{"formula": "B diffusion along the Σ7 (321)[-111] symmetric tilt grain boundary in fcc Rh", "xc": "RPBE", "remark": "the same calculation in r2SCAN missed its lab check", "activation energy for diffusion along [1̄11] (including any defect formation energy) [eV]": 1.01, "activation energy for diffusion along [14̄5] (including any defect formation energy) [eV]": 1.56, "activation energy in the easiest direction minus the bulk value [eV]": -1.03, "effective boundary activation energy with segregation, Qgb + E_seg, minus the bulk activation energy (lowest-Q direction) [eV]": -1.96}
{"formula": "S transport along the Σ9 (221) symmetric [11̄0]-tilt grain boundary in face-centered cubic Ir", "xc": "RPBE", "remark": "the same calculation in r2SCAN missed its lab check", "activation energy for diffusion along [11̄0] (including any defect formation energy) [eV]": 0.88, "activation energy for diffusion along [114̄] (including any defect formation energy) [eV]": 2.47, "activation energy in the easiest direction minus the bulk value [eV]": -1.75, "effective boundary activation energy with segregation, Qgb + E_seg, minus the bulk activation energy (lowest-Q direction) [eV]": -3.12}
{"formula": "H diffusion along the Σ5 (210)[001] symmetric tilt grain boundary in fcc Cu", "xc": "r²SCAN", "remark": "this method missed its lab check", "activation energy for diffusion along [001] (including any defect formation energy) [eV]": 0.17, "activation energy for diffusion along [12̄0] (including any defect formation energy) [eV]": 0.35, "activation energy in the easiest direction minus the bulk value [eV]": -0.19, "effective boundary activation energy with segregation, Qgb + E_seg, minus the bulk activation energy (lowest-Q direction) [eV]": -0.46}